Computed values

- diamond cubic silicon (space group Fd-3m), Ga_Si–B_Si center, charge -1, spin 1/2, about C3v symmetry, nucleus: Si with 4 Si at 2.36 to 2.37 Å, 5.77 Å from the atom with the most spin, mean of 3 alike: PBEsol on HSE06 geometries (remark: probably depends on the cell's size) net spin on the atom (in its Voronoi cell) 0.009 electrons